Simulation summary

MgPt2Al (space group P4/mmm) was studied in MACE-MPA-0 (machine-learned potential), where its E_form equals -0.98 eV/atom.
Within HSE03, SbTaTi (space group I4/mmm) is found to have a volume of 19.3 Å³ per atom.